Crystal & Symmetry & Method & Result \\
\hline
La3Pt4Al2 & C2/m, monoclinic & DFT-r2SCAN & elastic stiffness constant C46 -7.9 GPa \\
potassium hexaiodorhenate(IV) & P21/c, monoclinic & r2SCAN+rVV10 & elastic stiffness constant C46 1.8 GPa \\
Sr5Mg4Ag & P4/mmm, tetragonal & DFT-r2SCAN & elastic stiffness constant C11 32.6 GPa; elastic stiffness constant C12 16.3 GPa; elastic stiffness constant C13 17.8 GPa; elastic stiffness constant C33 28.7 GPa; elastic stiffness constant C44 16.1 GPa; elastic stiffness constant C66 18.0 GPa \\
Y4SiS3 & Pm-3m, cubic & DFT-r2SCAN & elastic stiffness constant C11 215 GPa; elastic stiffness constant C12 26.8 GPa; elastic stiffness constant C44 43.1 GPa \\